MgGa₂SeSTe₂ [#1]
functional: MACE-MPA-0 (machine-learned potential)
shear modulus (Hill average): 16.22 GPa
Young's modulus (Hill average): 41.64 GPa
highest zone-centre vibration of the computed cell: 296.1 cm⁻¹
energy of mixing from MgGa2S2Te2 and MgGa2Se2Te2 in the C2 structure: 1.926 meV/atom
Poisson's ratio (Hill average): 0.283
longitudinal speed of sound in a polycrystal: 3.525 km/s

Ga₄NAs₂Bi [#121]
functional: DFT-PBEsol
energy of formation: -0.15 eV/atom

Ti₃MoSi₂ [#42], -1% uniaxial strain along [010]
functional: DFT-PBEsol
lowest optical phonon at the zone centre (negative if imaginary): 162.8 cm⁻¹

L12 TaRh₃, +4.5% shear strain between [110] and [001]
functional: hybrid DFT (HSE06)
lowest optical phonon at the zone centre (negative if imaginary): 108.1 cm⁻¹